We ran r²SCAN on a C_Si-K_i pair in α-quartz silicon(IV) oxide (lowest formation energy configuration for each q) (remark: depends on the cell's size; not checked against measurements) and found that its dε(+1/0)/dP, referenced to the VBM is 205 meV/GPa and its shift per unit pressure of the (+1/0) trap depth measured from the conduction band edge, E_C − E_T is -112 meV/GPa.